Computed values

We ran r2SCAN+rVV10 on Ti₂NbO₆ in P3̄1m and found that its density is 4.96 g/cm³, its energy above competing phases is 43 meV/atom, its cohesive energy is 6.90 eV/atom and its states at Fermi level is 0.52 per eV per atom. We ran r2SCAN meta-GGA on ZnAlPS in P3m1 and found that its density is 3.21 g/cm³ and its cohesive energy is 3.70 eV/atom. When TbCo4Ga in Cmmm is calculated with r2SCAN meta-GGA, the density is 8.87 g/cm³, the energy above competing phases is 12 meV/atom and the states at Fermi level is 0.51 per eV per atom. We ran r2SCAN+rVV10 on SrGa₂Te₄ in Cccm and found that its density is 5.33 g/cm³, its energy above competing phases is -20 meV/atom and its cohesive energy is 3.45 eV/atom. When α-BaCr₂O₇ is calculated with r2SCAN+U, the density is 3.66 g/cm³ and the energy above competing phases is 10 meV/atom. We ran r2SCAN+rVV10 on ordered AgAlTe₁.₅S₀.₅ in C2 and found that its density is 5.14 g/cm³, its energy above competing phases is 37 meV/atom and its cohesive energy is 3.54 eV/atom. We ran r2SCAN meta-GGA on rock-salt BaO and found that its density is 5.97 g/cm³, its energy above competing phases is -514 meV/atom and its cohesive energy is 5.19 eV/atom. Experiment gives it a density of 6.02 g/cm³ (halite type) and a cohesive energy of 984 kJ/mol (heats of formation). When HfZr₂N in P6₃/mmc is calculated with r2SCAN meta-GGA, the density is 8.72 g/cm³, the energy above competing phases is 82 meV/atom, the cohesive energy is 6.61 eV/atom and the states at Fermi level is 0.81 per eV per atom. We ran r2SCAN meta-GGA on SrMg₂Ga₂N₄ in P4/m and found that its density is 4.78 g/cm³, its energy above competing phases is -31 meV/atom and its cohesive energy is 4.17 eV/atom. Measurements on SrMg2Ga2N4 (tetragonal, I4/m) find a density of 4.77 g/cm³ (173 K, calculated from X-ray cell). When Sr₃Ag₄Sb₄ in Immm is calculated with r2SCAN meta-GGA, the density is 6.75 g/cm³, the energy above competing phases is 14 meV/atom, the cohesive energy is 3.16 eV/atom and the states at Fermi level is 0.15 per eV per atom. We ran r2SCAN+U on orthorhombic La₂CuO₄ and found that its density is 7.03 g/cm³ and its energy above competing phases is 22 meV/atom. Experimentally, it has a density of 7.03 g/cm³ (single crystal, annealed in N2). We ran r2SCAN meta-GGA on ordered Cd₀.₅Zn₀.₅Sb in P2₁2₁2₁ and found that its density is 6.50 g/cm³, its energy above competing phases is 22 meV/atom and its cohesive energy is 1.98 eV/atom. When Hf₃Ga₂ in P4/mbm is calculated with GGA-PBEsol, the density is 12.00 g/cm³, the energy above competing phases is 6 meV/atom and the states at Fermi level is 1.04 per eV per atom. We ran r2SCAN+rVV10 on μ-Nb₆Co₇ and found that its density is 9.02 g/cm³, its energy above competing phases is 31 meV/atom, its cohesive energy is 5.90 eV/atom and its states at Fermi level is 0.88 per eV per atom. We ran r2SCAN meta-GGA on LiSmS2 in R-3m and found that its density is 4.28 g/cm³ and its energy above competing phases is -10 meV/atom. We ran r2SCAN+rVV10 on ZnIn2SnO6 in R3 and found that its density is 7.09 g/cm³, its energy above competing phases is 33 meV/atom and its cohesive energy is 4.59 eV/atom.